Simulation summary

tantalum mononitride (TaN) [P-62m], Sn hopping between interstitial positions; r²SCAN (remark: not checked against measurements); Em along [001]: 3.51 eV; Em (3D), upper bound: 4.15 eV
N vacancy with added F near the Al₂O₃/Al₀.₂₅Ga₀.₇₅N(0001) interface, 1.5 Å into the Al₀.₂₅Ga₀.₇₅N from its (0001) gallium-face interface with Al₂O₃ (interface 1); r²SCAN (remark: one site in one model; the defect moves or rebonds away from this site; not checked against measurements); energy gain on capture of a free F atom (positive if bound) without change of the charge state +2: 4.75 eV; energy gain on capture of a free F atom (positive if bound) without change of the charge state +1: 3.59 eV; F removal energy referenced to the free atom at EF = (Ec + Ev)/2 of Al₀.₂₅Ga₀.₇₅N (positive if bound): 4.34 eV; Eb vs. free F atom (EF = Ec of Al₀.₂₅Ga₀.₇₅N, > 0 if bound): 4.87 eV
decomposition of surface-bound MoO₂F₂ to surface-bound MoOF₂ and O on Mo(110) with 10.7 coadsorbed CO per nm², surface cell area 1.12 nm²; harmonic transition-state theory on r²SCAN+rVV10//rev-vdW-DF2 (remark: the same calculation in rev-vdW-DF2 missed its lab check on clean surfaces' barriers; the layer rearranges into a higher form than its reference, and a lower one may exist; any barrier to entering the layer is left out; may be too fast, as any rise to the separated fragments isn't counted); decadic logarithm of the reactive sticking coefficient at 300 °C in the absence of blocking by the layer: 0.0
monoclinic HfO2 [P21/c], F on O's site next to Nb on Hf's site, charge -1, spin 1/2, on the O site with 3 Hf at a mean 2.08 Å, about C1 symmetry, nucleus: Hf with 6 O at 2.04 to 2.20 Å and 1 F at 2.22 Å, 3.58 Å from the atom with the most spin; r²SCAN on HSE06 geometries (remark: hardly checked against measurements for such a metal; this charge is never the stable one; the isotropic part lacks core polarization); isotropic hyperfine coupling constant of ¹⁷⁷Hf: 6.79 MHz; axial part (A∥ − A_iso)/2 of the ¹⁷⁷Hf hyperfine tensor: 0.23 MHz
gallium antimonide (GaSb) [F-43m], antimony recoil atom, struck atom coordinated to 4 Ga, 144 atoms per cell, 0 K, momentum transfer along [-0.08 -1 -0.75], 33° off the direction to a bonded atom, Sb lying 4.3 Å downrange at a lateral offset of 0.7 Å; r²SCAN molecular dynamics (remark: not checked against measurements); Ed (any lasting lattice damage): 16.4 eV; threshold displacement energy for Frenkel pair formation (not necessarily involving the struck atom): 16.4 eV
Q³ α-cristobalite SiO₂(101) surface (4.9 SiOH nm⁻²), band of the O-H stretch of hydrogen-bonded OH bonded to Si (one mode per cell) at the reacting site after the step Ta-O-H* + HfCl4 → Ta-O-HfCl3* + HCl (earlier: TaCl5 binds at O-H and loses Cl as HCl, then H2O replaces the grafted group's Cl with OH, releasing HCl (four times)), cell area 1.6 nm²; GGA-PBEsol (remark: such values missed their lab check in r2SCAN+rVV10; the product may have lower forms); harmonic vibrational frequency: 3256 cm^-1
interstitial Zr inside the layer in free-standing monolayer ZrNCl (β); HSE (remark: the same atoms are lower as another defect; a charge is only barely stable; such values missed their lab check); transition level ε(+/0) measured from the VBM: 1.92 eV; transition level ε(+/0) measured down from the CBM: 0.97 eV; absolute (+1/0) transition level (vacuum level = 0): -5.51 eV
clean Ru(0001), ordered monolayer of the amine C18H39N (R-NH2 → RNH2*, R = octadecyl); rev-vdW-DF2 (remark: this kind of calculation missed its lab check); packing density with the lowest energy per molecule among 3.97, 4.54 and 5.29: 3.97 molecules/nm²
the gas-phase ligand exchange Ti(CH3)2Cp2 + AlCl3 → Ti(CH3)2CpCl + AlCpCl2; r²SCAN-D4//ωB97X-D3(BJ) (remark: not checked against measurements; a lower saddle may exist); H(TS) − ΣH(isolated starting reactants) at 298 K for step 1 of 2 on the singlet path: 12.3 kJ/mol
one adsorbed Hf atom on the bare (110) surface of RuAl; transition-state theory on r²SCAN+rVV10 with rev-vdW-DF2's prefactor (remark: this method missed its lab check on barriers; the slab's magnetism may be an artefact); Γ_hop per path in the easiest direction at 25 °C: 7e-12 s⁻¹; Γ_hop per path in the easiest direction at 100 °C: 3.9e-07 s⁻¹; Γ_hop per path in the easiest direction at 250 °C: 0.097 s⁻¹; Γ_hop per path in the easiest direction at 400 °C: 96 s⁻¹
amorphous In-Ga-Zn oxide (In:Ga:Zn = 2:1:1), In atom (neighbours O at 2.06, 2.08, 2.12, 2.12 and 2.39 Å; nearest metal In at 3.10 Å; 2.15 Å from the defect) at an O vacancy (charge +2; the missing O was bonded to 3 In and 1 Ga; nearest metals In at 2.2 Å, In at 2.3 Å, Ga at 2.4 Å, In at 2.5 Å and In at 3.3 Å); r²SCAN (remark: not checked against measurements; a learned potential made the glass; without the cell's charged background, about 0.2 eV higher per unit of positive charge; with the core hole its sign may differ); initial-state In 1s core-level binding energy shift relative to the In average in the defect-free film: 0.67 eV; ΔEB(In 1s, initial state) with respect to the same site in the defect-free cell: 0.64 eV
cobalt disilicide (CoSi₂) [Fm-3m], substitutional Be impurity at the Si site (Be(Si)); r²SCAN (remark: not checked against measurements); dissolution energy of Be with elemental bulk Be and Si as reference states: 1.16 eV
ordered Hf₀.₅Zr₀.₅O₂ [Pc], La-W pair (La(Zr)–W(Hf)), polar orthorhombic phase, Hf and Zr in alternate (001) planes, charge -1, spin 1, about C1 symmetry, nucleus: O with 1 W at 2.06 Å, 2 Zr at 2.14 to 2.25 Å and 1 Hf at 2.26 Å, 2.06 Å from the atom with the most spin; HSE; principal component of A(¹⁷O) with the smallest absolute value: -0.66 MHz; ¹⁷O principal hyperfine coupling constant (middle by magnitude): -4.48 MHz; oxygen-17 hyperfine interaction tensor eigenvalue farthest from zero: 6.06 MHz; core-polarisation term of the isotropic ¹⁷O HFCC: 2.06 MHz
amorphous InGaZnO₄ surface model (OH coverage = 6.9 nm⁻²), band of the O-Zn stretch of Zn bonded to two O (mixed with the In-O stretch of O bonded to Ga, In and Zn; one mode per cell) at the reacting site after the step O-H* + O-ZnEt* → (O)2Zn* + C2H6 (earlier: ZnEt2 binds at O-H and loses Et as C2H6), cell area 1.2 nm²; GGA-PBEsol (remark: one small patch, and a learned potential made the glass; the product may have lower forms); bond length averaged over the stretching bonds: 1.812 angstrom
β-Ga2O3 [C2/m], Li on Ga's site next to Si on Ga's site, charge -1, on the Ga site with 4 O at 1.84 to 1.87 Å and the Ga site with 6 O at 1.94 to 2.07 Å, atom: O with 1 Si at 1.68 Å and 2 Ga at 2.05 to 2.22 Å, 1.7 Å from the defect; PBEsol ΔSCF on r²SCAN geometries (remark: such values missed their lab check); O 1s core-level shift relative to the same site in the perfect crystal: 0.09 eV; ΔEB(O 1s) relative to the perfect-crystal O site average: 0.20 eV
F-43m BP with [C_P] = 2.7×10²¹ cm⁻³ (6.25% of P sites), neutral dopants on a regular lattice, r2SCAN cell of the dopant-free crystal, SOC off; HSE06 on r²SCAN geometries (remark: not checked against measurements); doping-induced valence band edge shift (aligned at the host cores): 0.285 eV; VBM spectral weight: 98 %; C contribution to the valence band maximum: 4.1 %; ΔE_CBM (doped minus undoped, host cores aligned): 0.210 eV; band-unfolding weight of the CBM state: 99 %; proportion of the CBM wavefunction residing on C: 0.7 %
hafnium mononitride (HfN) [Fm-3m], vacancy-assisted Cr migration, substitutional on the Hf site, paired with a Hf vacancy, chemical potentials limited by the elemental phases or spontaneous vacancy formation, competing compounds neglected; RPBE on r²SCAN geometries (remark: the same calculation in r2SCAN missed its lab check; diffusion in real samples may be far faster); diffusion activation energy at the equilibrium vacancy concentration under Hf-rich conditions: 3.70 eV; diffusion activation energy at the equilibrium vacancy concentration under N-rich conditions: 2.94 eV
clean Al(111), ordered monolayer of the thiol C8H18S (R-SH → RS* + ½ H2, R = octyl), areal density 3.63 nm⁻², 1-molecule supercell; rev-vdW-DF2 (remark: this kind of calculation missed its lab check); film thickness from the topmost atom of the uncoated substrate to the topmost atom of the monolayer, ignoring hydrogen: 8.9 angstrom
amorphous In-Ga-Zn oxide (In:Ga:Zn = 1:3:2), Ga atom (with a share of the trapped electrons; neighbours O at 1.95, 1.95 and 1.98 Å; nearest metal Zn at 2.56 Å; 1.46 Å from the defect) at an O vacancy with one H 2.6 Å away (charge -1; as H on metal; the missing O was bonded to 1 Ga and 3 Zn; the metals nearest to the vacant site are Ga at 1.5 Å, Zn at 1.7 Å, Zn at 1.8 Å, Zn at 3.0 Å and Ga at 3.3 Å); HSE06 ΔSCF on r²SCAN geometries (remark: not checked against measurements; a learned potential made the glass; metals trap two of the electrons, and in HSE06 such forms are almost never as stable as charge +1; without the cell's charged background, about 0.2 eV higher per unit of positive charge); Ga 2p core-level shift (CLS) from the mean Ga binding energy in the pristine film: -0.31 eV
SnO₂ (amorphous), one N2 molecule, at one cell's bottleneck, in a ring of 5 Sn and 5 O atoms, centred 1.64 Å from the nearest atom of the undisturbed glass, closest contact N to O 2.26 Å; rev-vdW-DF2 on r²SCAN+rVV10 geometries (remark: not checked against measurements; a learned potential made the glass; bonds of the glass change; for the intact gas, which may also react with the glass); permeation barrier (highest point on the lowest-barrier path through the glass, relative to the free gas): 4.18 eV; diffusion barrier (highest point on the lowest-barrier path through the glass, relative to the lowest-energy site): 4.07 eV
corundum (aluminum oxide), interstitial Co atom (Coᵢ), charge +1, spin 1, about S6 symmetry, nucleus: Co with 6 O at 2.05 Å and 2 Al at 2.18 Å, part of the defect and with the most spin; r²SCAN on HSE06 geometries (remark: not checked against measurements); quadrupolar coupling constant CQ of ⁵⁹Co: 20.2 MHz
a-GaZnO (Ga:Zn = 1:2), Zn atom (bonded to 3 O; to 4 O without the defect; 2.52 Å from the defect) at an O vacancy (charge +2; the missing O was bonded to 1 Ga and 3 Zn; nearest metals Zn at 2.1 Å, Zn at 2.3 Å, Zn at 2.5 Å, Ga at 3.1 Å and Zn at 3.3 Å); r²SCAN (remark: such values missed their lab check; a learned potential made the glass; includes a lasting rearrangement of the glass); electric quadrupole interaction constant C_Q(⁶⁷Zn): 49.2 MHz; electric-field-gradient (EFG) asymmetry η: 0.66
wurtzite indium(III) nitride, interstitial Pd atom (Pdᵢ); HSE (remark: an unsure finite-size correction; a lower state may be missing; a charge may not be stable; this method missed its lab check on levels); ZPL position for electron capture by a center of charge +2: 0.43 eV; reorganisation energy λ for electron capture by a centre of charge +2: 0.48 eV; ⟨ħω⟩ (e⁻ capture, initial q = +2): 47 meV; classical nonradiative multiphonon (NMP) barrier for electron capture in charge state +2: 0.00 eV
monoclinic zirconium dioxide, C-Ta pair (C(O)–Ta(Zr)), charge -1, on the O site with 4 Zr at 2.15 to 2.27 Å, atom: O with 2 Zr at 2.03 to 2.05 Å and 1 Ta at 2.24 Å, 2.2 Å from the defect; PBEsol ΔSCF on r²SCAN geometries (remark: such values missed their lab check); O 1s core-level shift relative to the same site in the perfect crystal: -0.25 eV; ΔEB(O 1s) relative to the perfect-crystal O site average: -0.47 eV